Calculated properties

With DFT (PBE), we obtain for the TaAg₃ (111) surface (Pm3̄m) (4.8 Å thin film) a surface energy σ of 0.8 J m⁻². With DFT (r2SCAN), we obtain for the alpha-V₂O₅ (010) surface (Pmmn) (5.8 Å thin film) a surface energy σ of 0.8 J m⁻².